{"compound": "silanol-terminated SiO2 (α-cristobalite, (101) face) with 4.9 single ≡Si–OH sites per nm²", "system": "N atom (in C4H11N2, which has no bond to the surface; bonded to H and 2 C; donating an H bond to O; N-C 1.32 to 1.46 Å) of reacted N,N'-dimethylacetamidine (turned into C4H11N2 (with H from the slab, with no bond to the surface)), surface coverage 0.61 nm⁻²", "method": "HSE06 ΔSCF on r2SCAN+rVV10 geometries", "remark": "not checked against measurements; other products may be lower", "core-level N 1s binding-energy shift (relative to N bonded to H and 2 C in gaseous HMe-amd) [eV]": 0.72}